Simulation summary

formula  system  method  remark  E_FS − E_IS [eV]
normal Si-O bond near the interface of a-HfO₂ on a-SiO₂  1.3 Å into the amorphous SiO2 from interface 1, total charge 0, reaction: among the atoms of Si-O + NH3, a step that breaks Hf-O, Hf-O, Si-O, Si-N and N-H and forms Si-N and O-H  DFT-r2SCAN  one path at one site in one model; may include a change elsewhere in the stack; not checked against measurements  0.47